DFT results

We ran r2SCAN+U on the perovskite calcium manganite(120) surface in Pnma and found that its surface energy γ is 1.57 J/m^2.
When the (01-18) surface of MgTi4O3 in R-3m is calculated with r2SCAN, the surface energy γ is 1.72 J/m^2.
When the (21-31) surface of LiScGe in P-62m is calculated with r2SCAN, the surface energy γ is 1.34 J/m^2.
We ran r2SCAN on the GeSi5TaW2(001) surface in P4/nmm and found that its surface energy γ is 1.43 J/m^2.
When the olivine-type Mg2Se4Sn(121) surface is calculated with r2SCAN+rVV10, the surface energy γ is 0.52 J/m^2.
We ran r2SCAN on the (10-13) surface of ScHf2N3 in P-3m1 and found that its surface energy γ is 1.96 J/m^2.
We ran r2SCAN on the CuS2Sc(011) surface in Pnma and found that its surface energy γ is 0.57 J/m^2.
When the As4B2GeO13Si(110) surface in P21 is calculated with r2SCAN (remark: perhaps lowered by a distortion), the surface energy γ is 0.45 J/m^2.
We ran r2SCAN on the BDy2LuPb(100) surface in P4/mmm and found that its surface energy γ is 1.14 J/m^2.
When the BaPrS4Sc2Se2Tl(11-1) surface in Cc is calculated with r2SCAN, the surface energy γ is 0.48 J/m^2.
When the BaHPSr(111) surface in P21/c is calculated with r2SCAN+rVV10, the surface energy γ is 0.64 J/m^2.
When the BiKMg2Se(100) surface in P21/c is calculated with r2SCAN+rVV10, the surface energy γ is 0.46 J/m^2.